DFT results

formula	symmetry	method	remark	mixing energy relative to BaSrTi2O6 and BaCaTi2O6 in the P4mm structure [meV atom⁻¹]
Ba2SrCaTi4O12	I4mm, no. 107	r2SCAN+rVV10	doubtful: the cell and its end members may not have kept one structure	0.990